Compound, Space group, Case, Method, Remark, Result
magnesia, -, p-type conduction, HSE06 with spin–orbit coupling, -, highest power factor over relaxation time (300 K) 20 ×10¹⁰ W/(m K² s); highest power factor over relaxation time (600 K) 52 ×10¹⁰ W/(m K² s); highest power factor over relaxation time (900 K) 81 ×10¹⁰ W/(m K² s)
zinc-blende HgSe, F-43m, electrons, HSE06 with spin–orbit coupling, -, highest power factor over relaxation time (300 K) 0.67 ×10¹⁰ W/(m K² s); highest power factor over relaxation time (600 K) 2.0 ×10¹⁰ W/(m K² s); highest power factor over relaxation time (900 K) 4.0 ×10¹⁰ W/(m K² s)
cubic perovskite cesium magnesium fluoride, -, p-type conduction, HSE06 with spin–orbit coupling, -, highest power factor over relaxation time (300 K) 25 ×10¹⁰ W/(m K² s); highest power factor over relaxation time (600 K) 51 ×10¹⁰ W/(m K² s); highest power factor over relaxation time (900 K) 59 ×10¹⁰ W/(m K² s)
ordered Hf0.25Zr0.75S2, "R-3m, #166", electrons as charge carriers, r2SCAN with spin–orbit coupling, "The undoped crystal's own electrons and holes change the coefficient by 10 μV/K or more up to 10¹⁸ per cm³ at 900 K, and the second set's often at heavier doping and lower temperature too. Those values hang on the gap, and on giving electrons and holes the same relaxation time. r2SCAN usually makes a gap too narrow. HSE06 gives these bands a gap of 1.60 eV", highest power factor over relaxation time (300 K) 14 ×10¹⁰ W/(m K² s); highest power factor over relaxation time (600 K) 39 ×10¹⁰ W/(m K² s); highest power factor over relaxation time (900 K) 67 ×10¹⁰ W/(m K² s)
HgC4N2H4Cl2, C2/m, electrons, HSE06 with spin–orbit coupling, -, highest power factor over relaxation time (300 K) 5.1 ×10¹⁰ W/(m K² s); highest power factor over relaxation time (600 K) 10 ×10¹⁰ W/(m K² s); highest power factor over relaxation time (900 K) 13 ×10¹⁰ W/(m K² s)
rubidium hexafluorozirconate, "P-3m1, #164", electrons as charge carriers, r2SCAN with spin–orbit coupling, "The electrons are so heavy that they may hop rather than move in bands, which the calculation assumes", highest power factor over relaxation time (300 K) 7.4 ×10¹⁰ W/(m K² s); highest power factor over relaxation time (600 K) 8.9 ×10¹⁰ W/(m K² s); highest power factor over relaxation time (900 K) 7.4 ×10¹⁰ W/(m K² s)
zinc hydroxyfluoride, "Pnma, #62", p-type conduction, HSE06 with spin–orbit coupling, -, highest power factor over relaxation time (300 K) 14 ×10¹⁰ W/(m K² s); highest power factor over relaxation time (600 K) 31 ×10¹⁰ W/(m K² s); highest power factor over relaxation time (900 K) 43 ×10¹⁰ W/(m K² s)
Ga2BaSe2S2, "Cccm, #66", electrons as charge carriers, HSE06 with spin–orbit coupling, -, "highest power factor over relaxation time (with a coefficient of at least 100 microvolt per K, 300 K) 2.6 ×10¹⁰ W/(m K² s); highest power factor over relaxation time (with a coefficient of at least 100 microvolt per K, 600 K) 11 ×10¹⁰ W/(m K² s)"
Sr2BN2Cl, "Pnma, #62", electrons as charge carriers, HSE06 with spin–orbit coupling, -, highest power factor over relaxation time (300 K) 2.7 ×10¹⁰ W/(m K² s); highest power factor over relaxation time (600 K) 7.5 ×10¹⁰ W/(m K² s); highest power factor over relaxation time (900 K) 14 ×10¹⁰ W/(m K² s)
phosphorus, "P-3m1, #164", electrons as charge carriers, r2SCAN with spin–orbit coupling, "The undoped crystal's own electrons and holes change the coefficient by 10 μV/K or more up to 10¹⁹ per cm³ at 600 K and up to 10²⁰ at 900 K, and the second set's often at heavier doping and lower temperature too. Those values hang on the gap, and on giving electrons and holes the same relaxation time. r2SCAN usually makes a gap too narrow. HSE06 gives these bands a gap of 0.81 eV", "highest power factor over relaxation time (with a coefficient of at least 100 microvolt per K, 300 K) 22 ×10¹⁰ W/(m K² s)"
Bi3O4F, "P2/c, #13", electrons as charge carriers, r2SCAN with spin–orbit coupling, -, "highest power factor over relaxation time (with a coefficient of at least 100 microvolt per K, 300 K) 3.2 ×10¹⁰ W/(m K² s); highest power factor over relaxation time (with a coefficient of at least 100 microvolt per K, 600 K) 15 ×10¹⁰ W/(m K² s)"
Ruddlesden–Popper SnCs2I2Cl2, -, electrons as charge carriers, r2SCAN with spin–orbit coupling, -, highest power factor over relaxation time (300 K) 5.5 ×10¹⁰ W/(m K² s); highest power factor over relaxation time (600 K) 18 ×10¹⁰ W/(m K² s); highest power factor over relaxation time (900 K) 35 ×10¹⁰ W/(m K² s)